With r²SCAN, we obtain for Al2GeNi4Zn in I4/mmm an enthalpy of formation of -0.43 eV per atom.
Calculations on Al9C5Mn2N in P3m1 with r²SCAN yield an enthalpy of formation of -0.25 eV per atom.
Calculations on BaSb2Se4Te6 in C2221 (spin-restricted) with r²SCAN yield an enthalpy of formation of -0.32 eV per atom.
Calculations on Ca12Se3F20 in C2/m with r²SCAN yield an enthalpy of formation of -3.86 eV per atom.
Calculations on BiNa3Nd in P4/nmm with r²SCAN yield an enthalpy of formation of -0.44 eV per atom.
With r²SCAN, we obtain for K3Mo4O12 in Im-3m an enthalpy of formation of -2.20 eV per atom.
With r²SCAN, we obtain for antifluorite Na2O an enthalpy of formation of -1.36 eV per atom. In the lab, it shows a formation enthalpy of -99.4 kcal/mol (anti-fluorite, 298 K).
With r2SCAN+rVV10, we obtain for NaSc2PS2 in P-3m1 an enthalpy of formation of -1.92 eV per atom.
Calculations on chalcopyrite BeGeP2 with r²SCAN yield an enthalpy of formation of -0.34 eV per atom.
Calculations on BaLaNO5Ti2 in Pmc21 with r²SCAN yield an enthalpy of formation of -3.19 eV per atom.
With r²SCAN, we obtain for Al20P15Si4 in Pmma an enthalpy of formation of -0.53 eV per atom.
With r²SCAN, we obtain for AlSiPN4 in P21/m an enthalpy of formation of -1.07 eV per atom.